Crystal	Space group	System	Functional	Result	observed
Co1 Ni3 Si4	Pm	-	r²SCAN	density of states within about 0.2 eV of the Fermi level 0.273 states/eV per atom	-
Ni1 Te4 V1	P2_1/m	uniaxial strain ∥ [010]: -2.4%	GGA-PBEsol	volume 23.6 Å³/atom	-
La3 O6 Y1	Pm	biaxially strained by -1.5% in the (001) plane, cell otherwise fixed	GGA-PBEsol	energy relative to the unstrained cell 6.306 meV/atom; mean in-plane stress, positive in tension -4.240 GPa	-
PbCdSe2	P3m1	at 2 GPa	CHGNet 0.3.0 (machine-learned potential)	volume 31.3 Å³/atom	-
AgBPb	P63/mmc	-	DFT-LDA	volume 18.4 Å³/atom	-
Hf3 Mo1 N2	Amm2	uniaxial strain ∥ [001]: +3.6%	r²SCAN	density of states within about 0.2 eV of the Fermi level 0.518 states/eV per atom	-
Al2 As1 P1	R3m	-	PET-OMAD-S+D3(BJ) (machine-learned potential)	lowest optical phonon at the zone centre (negative if imaginary) 75.35 cm⁻¹	-
Hf2Si2PI	P4mm	-	revPBE	formation energy -0.55 eV/atom	-
V2AlC MAX phase	-	uniaxial strain ∥ [0001]: +2%	PET-OMat-S (machine-learned potential)	volume 12.1 Å³/atom	-
fluorite-type CoSi2	-	uniaxial strain ∥ [111]: -3%	GGA-PBEsol	lattice constant a 5.291 Å; density 5.166 g/cm³; mean distance to the nearest neighbour 2.266 Å; shortest distance from Si to its first shell of neighbours 2.266 Å; longest distance from Si to its first shell of neighbours 2.300 Å; mean transverse strain 0.865 %	unstrained CoSi2 (C1, Fm-3m): a = 5.35 Å; unstrained CoSi2 (cubic, Fm-3m): density = 4.95 g/cm³
Al2 N3 Sc1	P6_3mc	fixed GaAl2N3 cell	r²SCAN	mean electron effective mass 0.87 m_e	-
Bi2 Se1 Te2	-	freestanding sheet	r²SCAN	electron affinity 4.57 eV	-
NiAs-type CrTe	-	uniaxial strain ∥ [11-20]: +1%	SCAN	density of states within about 0.2 eV of the Fermi level 0.348 states/eV per atom; mean Fermi velocity 4.587 10⁵ m/s; spin polarisation near the Fermi level 99.99 %; largest spin moment on one atom 3.991 μB	unstrained CrTe (NiAs type, P63/mmc): ordered moment = 2.45 μB (for Cr)
Al1 In7 N3 Sb5	P3m1	-	GGA-PBEsol	density 5.919 g/cm³; mean distance to the nearest neighbour 2.427 Å; lattice constant a 4.168 Å; lattice constant c 27.63 Å; mean distance from the N site to its 4 nearest neighbours 2.325 Å	-
Ga4AsSb2P	Pm	-	r²SCAN	volume 25.1 Å³/atom	-
N2 Ta1 V1	P-6	(0001)-plane biaxial strain: +1%	GGA-PBE	density of states within about 0.4 eV of the Fermi level 0.243 states/eV per atom; energy relative to the unstrained cell 4.086 meV/atom; mean in-plane stress, positive in tension 6.338 GPa	-